r2SCAN+D3(BJ) predicts that orthorhombic Cu₆Hf₃TiZr₂ (space group #35) (using the Hf₃Zr₂TiAg₆ cell parameters) has a density of states within about 0.4 eV of the Fermi level of 0.614 states/eV per atom. PBEsol predicts that orthorhombic MoSi₃Ti₄ (space group #65) (6 GPa) has a theoretical band gap of 0.00 eV.